A neutral sulfur vacancy defect in rhombohedral In2SSi (R3m) (supercell of 28 atoms) was studied in DFT (LDA), where its density of states within about 0.4 eV of the Fermi level equals 0.297 states/eV per atom.

Within rev-vdW-DF2, Zr substituting for Ti in beta-TiCl3 (P63/mcm) (25% Zr) is found to have a density of states within about 0.4 eV of the Fermi level of 0.461 states/eV per atom.

Within DFT (r2SCAN), a germanium atom occupying an antimony lattice site (site 5 of 5) in rhombohedral ordered Ga0.6In0.4Sb (R3m) (doped with 20% germanium) is found to have a density of states within about 0.4 eV of the Fermi level of 0.239 states/eV per atom.

Within DFT-PBEsol, monoclinic CoNi2S2Sn2 (C2/m) is found to have a density of states within about 0.4 eV of the Fermi level of 0.582 states/eV per atom, a spin polarisation near the Fermi level of -12.78 %, a largest spin moment on one atom of 0.586 μB and an energy of mixing from Ni3Sn2S2 and Co3Sn2S2 in the R-3m structure of 15.84 meV/atom.

Within DFT (r2SCAN), α-NiS (P63/mmc) is found to have a density of states within about 0.4 eV of the Fermi level of 0.674 states/eV per atom.

A gallium atom occupying an aluminum lattice site (site 2 of 3) in orthorhombic Al2Mo (Cmmm) (1-in-36 replacement) was studied in DFT (r2SCAN), where its density of states within about 0.4 eV of the Fermi level equals 0.609 states/eV per atom.

A neutral molybdenum vacancy defect (9-fold site) in monoclinic ordered VMo4Ge1.5Si1.5 (C2) (supercell of 32 atoms) was studied in r2SCAN+rVV10, where its density of states within about 0.4 eV of the Fermi level equals 0.622 states/eV per atom.

A neutral niobium vacancy defect (next to 6 N) in hexagonal CN2Nb3 (P-6m2) (supercell of 24 atoms) was studied in DFT-PBEsol, where its density of states within about 0.4 eV of the Fermi level equals 0.380 states/eV per atom.

Within MS2, TaWMoN3 (R3) is found to have a density of states within about 0.4 eV of the Fermi level of 0.482 states/eV per atom.

trigonal GaRhTh (P31m) was studied in r2SCAN+SOC, where its density of states within about 0.4 eV of the Fermi level equals 0.600 states/eV per atom.

Within DFT-PBEsol, an arsenic atom occupying a germanium lattice site in tetragonal GeSiW (I4mm) (1-in-9 replacement) is found to have a density of states within about 0.4 eV of the Fermi level of 0.210 states/eV per atom.

A manganese atom occupying a vanadium lattice site in orthorhombic NbSi8V2W (Pmmm) (1-in-4 replacement) was studied in DFT-PBEsol, where its density of states within about 0.4 eV of the Fermi level equals 0.340 states/eV per atom.